DFT results

## Pd2AuIn3 [P-3m1]
HSE12s results
volume per atom: 18.2 Å3/atom

## GaInCu$_2$MgS$_5$ [Cm]
DFT-PBEsol results
enthalpy of formation: -0.72 eV atom⁻¹